{"formula": "S at the symmetric Σ9 (114)[1-10] tilt GB in Mo (bcc)", "case": "interstitial site, solute coverage 2.37 atoms/nm²", "xc": "LAK + Landauer transport", "remark": "the same calculation in r2SCAN missed its lab check on pure metals' clean boundaries; may not be converged", "excess specific resistance relative to the clean boundary [fΩ m²]": 0.14, "Sharvin-corrected specific resistance [fΩ m²]": 1.10, "mean electron reflection probability [%]": 56.5, "Landauer G/A [×10¹⁵ S/m²]": 0.5145}
{"formula": "H segregated at the fcc Cu Σ5 (310)[001] symmetric tilt GB", "case": "interstitial site, solute coverage 2.47 atoms/nm²", "xc": "PBEsol + Landauer transport", "remark": "the same calculation in r2SCAN missed its lab check on pure metals' clean boundaries; may not be converged", "excess specific resistance relative to the clean boundary [fΩ m²]": 0.044, "Sharvin-corrected specific resistance [fΩ m²]": 0.195, "mean electron reflection probability [%]": 18.3, "Landauer G/A [×10¹⁵ S/m²]": 0.9371}